A sheet of VSe2 (-1% uniaxial strain along a shortest lattice vector) was studied in optB88-vdW (remark: not the ground state), where its electron work function equals 5.2 eV. Within PBEsol, a sheet of MoTe2 (-1.6% biaxial strain in its plane) is found to have an electron work function of 4.4 eV. An ultrathin sheet of NbYSe₆ was studied in PBEsol (remark: doubtful), where its electron work function equals 5.5 eV. Within r2SCAN, an ultrathin sheet of niobium(IV) selenide (-0.75% biaxial strain in its plane) is found to have an electron work function of 5.7 eV.